## α-cristobalite SiO2(101) with a single-silanol density of 4.9 nm⁻², band of the Si-O stretch of O bonded to Hf and Si (mixed with the Hf-O stretch of O bonded to Hf and Si; one mode per cell) at the reacting site after the step O-H* + HfI4 → O-HfI3* + HI, in-plane cell area of 1.6 nm²
HSE06-D3(BJ) results
remark: such values missed their lab check in r2SCAN+rVV10; the product may have lower forms
harmonic vibrational frequency: 1031 cm-1

## otherwise H-covered Si(110), band of the rock of GeH3 bonded to Ge (2 modes per cell) at the reacting site after the step Ge2H6(g) → GeH3* + GeH3* (at two bonded surface atoms (bare Si and bare Ge)), 1.3 nm² cell
rev-vdW-DF2 results
remark: the product may have lower forms
intensity-weighted mean harmonic frequency: 446 cm-1

## hydroxylated (001)-oriented monoclinic HfO2 surface with 7.6 × 10¹⁴ bridging OH/cm², band of the antisymmetric Hf-O stretch of O bonded to three Hf (the 3rd highest in wavenumber of 3 such; one mode per cell) at the reacting site before the step O-H* + (O)2HfCl2* → (O)3HfCl* + HCl (earlier: HfCl4 binds at O-H and loses Cl as HCl, then the grafted group loses Cl as HCl to another O-H; one surface proton had also moved), in-plane cell area of 1.1 nm²
r²SCAN+rVV10 results
remark: such values missed their lab check in r2SCAN+rVV10; less sure, as it couples to atoms that were held
harmonic vibrational frequency: 599 cm-1
harmonic wavenumber after deuteration (H → D): 610 cm-1

## β-Si3N4(0001) with 6.0 NH2 and 6.0 NH per nm², band of the Si-N stretch of NH2 bonded to Hf and Si (mixed with the motion of the slab's own bonds; symmetric Si-N stretch of N bonded to Hf and two Si; 5 modes per cell) at the reacting site after the step N-HfCl2(NH2)* + NH3 → N-HfCl(NH2)2* + HCl (earlier: HfCl4 binds at N-H and loses Cl as HCl, then NH3 replaces the grafted group's Cl with NH2, releasing HCl), 1.5 nm² cell
PBEsol results
remark: such values missed their lab check in r2SCAN+rVV10; the product may have lower forms; less sure, as it couples to atoms that were held
intensity-weighted mean harmonic frequency: 803 cm-1